DFT results

## Hf3Pd4Ge [Im-3m]
r2SCAN-L results
formation energy per atom: -0.40 eV per atom

## Cu2Mo2Te5 [P1]
r2SCAN+rVV10 results
volume per atom: 23.9 Å3/atom